First-principles data

We ran RPBE on r²SCAN+rVV10 geometries on a shorted capacitor of wurtzite Al0.67Sc0.33N (0001) between Mo(110) electrodes (8 cation planes thick, ordered alloy with zigzag chains of the rarer cation, bcc Mo strained to fit the film, abrupt single-domain model, with Pt in place of the metal of the electrode's first plane at its top interface, polarized away from the top interface) (remark: not checked against measurements; an electrode reconstructed) and found that its shift of the top interface's electron barrier from the unmodified interface's is 0.74 eV.